First-principles data

Calculations on the V_O-Si_Al complex in rhombohedral lanthanum aluminium oxide (most stable geometry for each charge state) with HSE06 (remark: rough, as the host's stress is far from linear; the pair may not be bound; the supercell may bias an open shell's anisotropy; not checked against measurements) yield a lowest eigenvalue of the elastic dipole tensor in charge state +2, with the Fermi level at the VBM (positive for lattice expansion) of -6.7 eV, an intermediate principal value of the elastic dipole tensor (positive = expansive) for charge state +2, Fermi level at the VBM of -3.0 eV and a largest elastic dipole eigenvalue at charge +2, Fermi energy at the valence-band maximum (positive if the lattice expands) of -2.0 eV. With rev-vdW-DF2//r2SCAN+rVV10, we obtain for the reaction Me* → CH2* + H* (ligand's decomposition on a metal; following CH4 → Me* + H) on bare Ta(110) (1.23 nm² cell) a barrier height of 0.40 eV and a barrier for the reverse reaction of 0.99 eV. With HSE06 on r2SCAN geometries, we obtain for an O atom (bonded to 1 In and 2 Ga; 3.48 Å from the defect) at an O vacancy holding two H (charge 0; as two H on metals; the missing O was bonded to 2 Ga and 1 Zn; nearest metals Zn at 1.7 Å, Ga at 1.9 Å, Ga at 2.1 Å, Ga at 3.1 Å and Zn at 3.3 Å) in amorphous In-Ga-Zn oxide (In:Ga:Zn = 1:2:1) (remark: such values missed their lab check; a learned potential made the glass) a ¹⁷O quadrupole coupling constant (C_Q) of 5.18 MHz. With rev-vdW-DF2, we obtain for the band of the O-C stretch of CH3 bonded to O (mixed with the Si-O stretch of O bonded to Hf and Si; 2 modes per cell) at the reacting site after the step O-H* + O-Hf(OMe)3* → (O)2Hf(OMe)2* + MeOH (earlier: Hf(OMe)4 monomer binds at O-H and loses OMe as MeOH) on a-SiO2 surface at a coverage of 4.1 OH/nm² (1.5 nm² per periodic cell) (remark: not checked against measurements; one small patch, and a learned potential made the glass; the product may have lower forms) an integrated IR absorption intensity per cell, polarised along the surface normal of 470 km/mol. Calculations on an H atom (neighbours Ga at 1.62 Å (which has 3 O), In at 2.16 Å (5 O); nearest O at 2.69 and 2.78 Å) at an O vacancy holding two H (charge +2; as one H on metal and a hydroxyl; the missing O was bonded to 1 In, 2 Ga and 1 Zn; nearest metals Ga at 1.8 Å, Ga at 2.3 Å, In at 2.4 Å, Zn at 2.8 Å and Ga at 3.4 Å) in a-InGaZnO (In:Ga:Zn = 2:3:1) with HSE06 on r2SCAN geometries (remark: such values missed their lab check, which had only other elements; a learned potential made the glass) yield a ²H quadrupole coupling constant C_Q of 0.063 MHz and an asymmetry parameter η of the electric field gradient tensor of 0.37. Calculations on the V_O-Hf_Al complex in theta-aluminum(III) oxide (charge 0, spin 1/2, on the Al site with 6 O at a mean 1.93 Å and the O site with 3 Al at a mean 1.79 Å, about Cs symmetry, nucleus: Hf with 5 O at 2.07 to 2.27 Å, part of the defect and with the most spin) with r2SCAN on HSE06 geometries (remark: hardly checked against measurements for such a metal; the orbital term is left out, and may be large; the isotropic part lacks core polarization) yield an isotropic hyperfine coupling constant of ¹⁷⁷Hf of 45.2 MHz and a dipolar ¹⁷⁷Hf hyperfine coupling constant T (A∥ = a_iso + 2T) of -15.4 MHz. Calculations on an O atom (bonded to 4 In; 2.52 Å from the defect) at an O vacancy holding one H (charge -1; as H on metal; the missing O was bonded to 4 In; nearest metals In at 2.0 Å, In at 2.1 Å, In at 2.3 Å, In at 2.4 Å and In at 3.8 Å) in amorphous ternary oxide containing indium and gallium in a mole ratio of 1 to 1 with LAK on r2SCAN geometries (remark: such values missed their lab check; a learned potential made the glass; it may ionize in a larger cell; metals trap two of the electrons, and in HSE06 such forms are almost never as stable as charge +1) yield a ¹⁷O quadrupole coupling constant (C_Q) of -3.06 MHz. With r2SCAN, we obtain for La on Zr's site next to a vacancy of O in HfZrO4 [Pc] (on the O site with 1 Hf + 2 Zr neighbours at a mean 2.11 Å, net spin 1 μB at charge -2 and 0 μB at charge -3) (remark: one charge is never the lowest (negative U); the host also self-traps holes; such values missed their lab check) a PL FWHM (0 K, hole capture, initial charge -3) of 0.44 eV. Calculations on a C atom (in C5H7O2; bonded to H and 2 C) of reacted acetylacetone (enol) (split into C5H7O2 (on In) and H (on O)) on fluorinated (111)-oriented bixbyite In2O3 surface with 3.4 μ-F per nm² (areal coverage of 0.56 per square nanometer) with r2SCAN on r2SCAN+rVV10 geometries (remark: other products may be lower) yield a C Bader charge (ground state) of 0.16 e, a net Bader charge of the core-ionized carbon atom, core-hole charge included of -1.27 e and a Bader electron gain ΔN of the adsorbate in response to core ionization (overestimates the transferred charge) of 0.17. With r2SCAN+rVV10//rev-vdW-DF2, we obtain for the ALD surface step H2O* + F* → HF* + OH* on Rh(111) with 11.9 nm⁻² of preadsorbed F (slab cell with a surface area of 1.01 nm²) (remark: the same calculation in rev-vdW-DF2 missed its lab check on clean surfaces' barriers; the barrier may be too low, as DFT didn't follow the whole path; the slab's lower magnetic state isn't used) an Ea relative to separately adsorbed reactants of 0.97 eV. Calculations on the N_O defect in zircon-type ZrSiO4 (charge +2, spin 1/2, about C1 symmetry, nucleus: Zr with 7 O at 2.02 to 2.45 Å and 1 N at 2.21 Å, 2.21 Å from the atom with the most spin) with HSE06 (remark: a lower, rearranged state exists; the isotropic part is numerically unsure by about 3 MHz; the isotropic part lacks core polarization) yield a smallest-magnitude principal value of the ⁹¹Zr hyperfine tensor of 5.17 MHz, an intermediate-magnitude principal value of the ⁹¹Zr hyperfine tensor of 6.78 MHz and a ⁹¹Zr hyperfine interaction tensor eigenvalue of greatest magnitude of 7.84 MHz. With r2SCAN with HSE06 band edges + a hydrogenic model with r2SCAN's band mass, we obtain for the Te_Sb defect in ordered AlSb0.125As0.875 [#216] (alloy with ordered site occupancies, growth conditions best suited to forming the defect, μ_Te − μ_Te(elemental) = -0.92 eV, μ_Sb − μ_Sb(elemental) = -0.52 eV) (remark: not checked against measurements) a formation energy in the 0 charge state with the Fermi level at the valence band maximum of 0.60 eV. With r2SCAN+rVV10, we obtain for the etch step (*N)2(*NH)Si(OH) + HF(g) + NH3(g) → (*N)(*NH)SiF(OH) + *NH + NH3(g) (HF breaking the Si-N back bond (to *N), with NH3 as the proton's relay) on β-Si3N4(0001) with 6.0 OH and 6.0 NH per nm² (1.50 nm² cell) (remark: this method missed its lab check on barriers; a higher saddle may lie on the way; the saddle covers only a later part of the step; the saddle covers only part of the step; the surface is metastable, as it has a lower form) an Ea,rev (from adsorbed products) of 0.39 eV. Calculations on the V_Al-Si_Al complex in w-aluminium nitride (total magnetization (μB): 3 for q = +1, 2 for q = 0) with DD-r2SCAN + one-dimensional multiphonon theory with HSE06 coupling (remark: the spin is unsure; from an extrapolated curve; such values missed their lab check badly, and real capture can be far faster) yield a σp(T = 300 K) for direct multiphonon capture of a hole at a defect of charge 0 of 1.1e-18 cm². Calculations on adsorbed Pd cluster of size n = 5 on Ir(111) (most stable configuration found, no reaction with the surface) with RPBE (remark: the same calculation in r2SCAN+rVV10 missed its lab check; this method wrongly makes the bulk metal magnetic) yield a formation energy per atom relative to the bulk metal of 0.00 eV. Calculations on one impact of a neutral 25 eV Xe atom on bare monoclinic HfO2(-111) slab (incidence along the surface normal, impact parameter 0.80 Å with respect to O at 1.2 Å depth and 1.59 Å with respect to Hf at 1.2 Å depth, surface temperature 0 K, depth counted downward from the top host atom) with r2SCAN molecular dynamics (remark: one trajectory, not a mean) yield a ΔE_pot at 1.3 fs of -0.05 eV, a ΔE_pot at 11.6 fs of -0.08 eV, a ΔE_pot at 22.3 fs of 0.01 eV, a ΔE_pot at 33 fs of 0.86 eV, a ΔE_pot at 43.9 fs of 4.21 eV and a ΔE_pot at 58 fs of 11.48 eV.